{"formula": "amorphous InGaZnO4 (cooled at 3 K/ps)", "case": "In atom (neighbours O at 2.12, 2.14, 2.15, 2.16, 2.25 and 2.29 Å; nearest metal Ga at 3.17 Å; 4.9 Å from the defect) at an O vacancy holding one H (charge 0; as H on metal; the missing O was bonded to 2 In and 1 Zn; nearest metals In at 1.9 Å, In at 2.1 Å, Zn at 2.1 Å, Ga at 3.3 Å and Zn at 3.4 Å)", "xc": "r²SCAN", "remark": "not checked against measurements; a learned potential made the glass; it may ionize in a larger cell; this method's Ga and In couplings were 30 to 70% too small in two measured radicals; the isotropic part lacks core polarization; this form is never the stable one in HSE06", "a_iso(¹¹⁵In) [MHz]": 253, "¹¹⁵In hyperfine coupling tensor principal component (smallest in magnitude) [MHz]": 248, "principal hyperfine parameter A_ii of ¹¹⁵In (second largest in magnitude) [MHz]": 248, "largest-magnitude principal value of the ¹¹⁵In hyperfine tensor [MHz]": 262}